With r2SCAN+U+rVV10, we obtain for α-VTeO4 in P21/c, no. 14 (at T = 600 K) a lattice thermal conductivity κL of 2.9 W/(m·K), an isotopically pure κph of 3.0 W/(m·K), a κL at 100 nm grain size of 2.4 W/(m·K), a lattice contribution to the thermal diffusivity of 1.0 mm²/s, a volumetric heat capacity at constant volume of 2.92 MJ/(m³ K) and a heat-capacity-weighted anharmonic linewidth (% of frequency) of 3.2.

With r2SCAN+rVV10, we obtain for TiHfS4 in P2/m, no. 10 (at T = 300 K) a lattice thermal conductivity κL of 3.2 W/(m·K), an isotopically pure κph of 3.3 W/(m·K), a κL at 100 nm grain size of 2.3 W/(m·K), a lattice contribution to the thermal diffusivity of 1.8 mm²/s, a volumetric heat capacity at constant volume of 1.78 MJ/(m³ K) and a heat-capacity-weighted anharmonic linewidth (% of frequency) of 7.7.

Calculations on Nb5Ba2O9 in P4/mmm, no. 123 (at T = 600 K) with r²SCAN (remark: metallic, and in good metals electrons carry most of the heat; by r2SCAN, their part is 31 W/(m K) at 300 K; the lattice part leaves out scattering by electrons, so may be too high) yield an a-axis lattice thermal conductivity of 5.5 W/(m·K), a b-axis lattice thermal conductivity of 5.5 W/(m·K) and a phonon thermal conductivity parallel to c of 2.9 W/(m·K).

Calculations on copper tungsten selenide in I-42m, no. 121 (at T = 300 K) with r2SCAN+rVV10 yield an a-axis lattice thermal conductivity of 6.2 W/(m·K), a b-axis lattice thermal conductivity of 6.2 W/(m·K) and a phonon thermal conductivity parallel to c of 1.3 W/(m·K).

Calculations on CmCl3 in P63/m, no. 176 (at T = 600 K) with r²SCAN yield an a-axis lattice thermal conductivity of 0.89 W/(m·K), a b-axis lattice thermal conductivity of 0.89 W/(m·K) and a phonon thermal conductivity parallel to c of 1.4 W/(m·K).

With r²SCAN, we obtain for Ta2Sr3Li6O11 in Pmma, no. 51 (at T = 300 K) a lattice thermal conductivity κL of 2.4 W/(m·K), an isotopically pure κph of 2.5 W/(m·K), a κL at 100 nm grain size of 2.0 W/(m·K), a lattice contribution to the thermal diffusivity of 0.89 mm²/s, a volumetric heat capacity at constant volume of 2.75 MJ/(m³ K) and a heat-capacity-weighted anharmonic linewidth (% of frequency) of 4.6.

With r2SCAN+rVV10, we obtain for Ca3Na2Br8 in C2/m, no. 12 (at T = 300 K) a lattice thermal conductivity κL of 0.68 W/(m·K), an isotopically pure κph of 0.68 W/(m·K), a κL at 100 nm grain size of 0.59 W/(m·K), a lattice contribution to the thermal diffusivity of 0.53 mm²/s, a volumetric heat capacity at constant volume of 1.28 MJ/(m³ K) and a heat-capacity-weighted anharmonic linewidth (% of frequency) of 5.0.

With r²SCAN, we obtain for MgLa2SiO6 in R-3, no. 148 (at T = 300 K) an a-axis lattice thermal conductivity of 5.1 W/(m·K), a b-axis lattice thermal conductivity of 5.1 W/(m·K) and a phonon thermal conductivity parallel to c of 6.0 W/(m·K).

Calculations on LaMgB3O7 in Cmme (at 300 K) with r²SCAN yield an a-axis lattice thermal conductivity of 10 W/(m·K), a b-axis lattice thermal conductivity of 11 W/(m·K) and a phonon thermal conductivity parallel to c of 9.0 W/(m·K).

With r2SCAN+U, we obtain for MgNiCo3O8 in R-3m (at 600 K) a lattice thermal conductivity κL of 9.0 W/(m·K), an isotopically pure κph of 9.0 W/(m·K), a κL at 100 nm grain size of 6.6 W/(m·K), a lattice contribution to the thermal diffusivity of 2.5 mm²/s, a volumetric heat capacity at constant volume of 3.63 MJ/(m³ K) and a heat-capacity-weighted anharmonic linewidth (% of frequency) of 2.1.

Calculations on Y3ONS2 in C2/m, no. 12 (at T = 300 K) with r²SCAN yield a lattice thermal conductivity κL of 7.7 W/(m·K), an isotopically pure κph of 7.7 W/(m·K), a κL at 100 nm grain size of 4.7 W/(m·K), a lattice contribution to the thermal diffusivity of 4.2 mm²/s, a volumetric heat capacity at constant volume of 1.82 MJ/(m³ K) and a heat-capacity-weighted anharmonic linewidth (% of frequency) of 1.1.

With r2SCAN+rVV10, we obtain for MnP2S6 in C2, no. 5 (at T = 600 K) an a-axis lattice thermal conductivity of 6.7 W/(m·K), a b-axis lattice thermal conductivity of 6.4 W/(m·K) and a phonon thermal conductivity parallel to c of 1.6 W/(m·K).

With r²SCAN, we obtain for lenaite (silver iron sulfide) (at T = 300 K) an a-axis lattice thermal conductivity of 1.2 W/(m·K), a b-axis lattice thermal conductivity of 1.2 W/(m·K) and a phonon thermal conductivity parallel to c of 1.1 W/(m·K).

Calculations on Ba3MoO6 in R-3 (at 300 K) with r²SCAN yield a lattice thermal conductivity κL of 2.6 W/(m·K), an isotopically pure κph of 2.6 W/(m·K), a κL at 100 nm grain size of 1.8 W/(m·K), a lattice contribution to the thermal diffusivity of 1.4 mm²/s, a volumetric heat capacity at constant volume of 1.89 MJ/(m³ K) and a heat-capacity-weighted anharmonic linewidth (% of frequency) of 3.8.

With r²SCAN, we obtain for La3ZnAlS7 in P63 (at 600 K) a lattice thermal conductivity κL of 0.97 W/(m·K), an isotopically pure κph of 0.98 W/(m·K), a κL at 100 nm grain size of 0.83 W/(m·K), a lattice contribution to the thermal diffusivity of 0.56 mm²/s, a volumetric heat capacity at constant volume of 1.73 MJ/(m³ K) and a heat-capacity-weighted anharmonic linewidth (% of frequency) of 4.1.

Calculations on perovskite GaLuO3 in Pnma, no. 62 (at T = 300 K) with r²SCAN yield an a-axis lattice thermal conductivity of 6.1 W/(m·K), a b-axis lattice thermal conductivity of 6.0 W/(m·K) and a phonon thermal conductivity parallel to c of 6.7 W/(m·K).

Calculations on Ba6Mg11F34 in P-1 (at 600 K) with r²SCAN yield an a-axis lattice thermal conductivity of 1.3 W/(m·K), a b-axis lattice thermal conductivity of 1.4 W/(m·K) and a phonon thermal conductivity parallel to c of 1.4 W/(m·K).

Calculations on GaCa3Na3P4 in P63mc, no. 186 (at T = 300 K) with r²SCAN yield an a-axis lattice thermal conductivity of 1.7 W/(m·K), a b-axis lattice thermal conductivity of 1.7 W/(m·K) and a phonon thermal conductivity parallel to c of 2.0 W/(m·K).

Calculations on RuEuSr2O6 in P21/c, no. 14 (at T = 300 K) with r²SCAN yield an a-axis lattice thermal conductivity of 2.8 W/(m·K), a b-axis lattice thermal conductivity of 2.9 W/(m·K) and a phonon thermal conductivity parallel to c of 3.2 W/(m·K).

Calculations on ScLuRb2S4 in P-3m1, no. 164 (at T = 300 K) with r2SCAN+rVV10 yield an a-axis lattice thermal conductivity of 5.2 W/(m·K), a b-axis lattice thermal conductivity of 5.2 W/(m·K) and a phonon thermal conductivity parallel to c of 2.3 W/(m·K).

Calculations on V2Se9 in C2/c, no. 15 (at T = 300 K) with r2SCAN+rVV10 yield a lattice thermal conductivity κL of 1.4 W/(m·K), an isotopically pure κph of 1.5 W/(m·K), a κL at 100 nm grain size of 1.1 W/(m·K), a lattice contribution to the thermal diffusivity of 0.92 mm²/s, a volumetric heat capacity at constant volume of 1.57 MJ/(m³ K) and a heat-capacity-weighted anharmonic linewidth (% of frequency) of 2.2.

With r²SCAN, we obtain for half-Heusler PdScSb (at T = 300 K) a lattice thermal conductivity κL of 13 W/(m·K), an isotopically pure κph of 14 W/(m·K), a κL at 100 nm grain size of 7.5 W/(m·K), a lattice contribution to the thermal diffusivity of 7.1 mm²/s, a volumetric heat capacity at constant volume of 1.85 MJ/(m³ K) and a heat-capacity-weighted anharmonic linewidth (% of frequency) of 0.47.

With r²SCAN, we obtain for 2H-germanium (at T = 600 K) an a-axis lattice thermal conductivity of 24 W/(m·K), a b-axis lattice thermal conductivity of 24 W/(m·K) and a phonon thermal conductivity parallel to c of 21 W/(m·K).

With r²SCAN, we obtain for defect chalcopyrite HgAl2Se4 in I-4 (at 600 K) a lattice thermal conductivity κL of 0.97 W/(m·K), an isotopically pure κph of 0.97 W/(m·K), a κL at 100 nm grain size of 0.66 W/(m·K), a lattice contribution to the thermal diffusivity of 0.63 mm²/s, a volumetric heat capacity at constant volume of 1.55 MJ/(m³ K) and a heat-capacity-weighted anharmonic linewidth (% of frequency) of 4.7.